Rh(211) surface under thermal ALD of Rh with [RhCl(CO)2]2 and SiH4 supplied in turn, doses: 10 Pa for 2 s then 100 Pa for 10 s, with 5 s purges by a mean-field microkinetic model on r2SCAN+rVV10//rev-vdW-DF2 (worse than guessing on published processes) (remark: this model missed its lab check; every site acts as a step edge in the model; the model has no sink for the precursor's carbon, so any that stays limits growth; some by-products' volatility is assumed; saturation is unsure, as dense layers rebuild the surface; the slab's lower magnetic state isn't used; unlimited, CVD-like growth from an endless supply of gas) => net Rh growth per cycle (300 °C) 75 atoms/nm², net Rh growth per cycle (400 °C) 810 atoms/nm²